Compound, Space group, Case, Theory, Electronic density of states near the Fermi level (within about 0.4 eV) [states/eV per atom]
V₈Rh intermetallic, I4/mmm, "vanadium-site Fe (Fe_V) (next to 8 V), on 1 of 24 sublattice sites", HISS, 0.662